crystal & system & theory & remark & electric quadrupole interaction constant C_Q(⁶⁷Zn) [MHz] \\
\hline
amorphous InGaZnO4 & Zn atom (bonded to 3 O and 1 H; to 4 O without the defect; 1.73 Å from the defect) at interstitial H (charge -1; as H on metal; nearest metals Zn at 1.7 Å, Zn at 1.7 Å, Ga at 2.2 Å, In at 2.8 Å and In at 3.0 Å) & HSE06 on r2SCAN geometries & such values missed their lab check; a learned potential made the glass; usually not the lowest form at this charge & 16.7 \\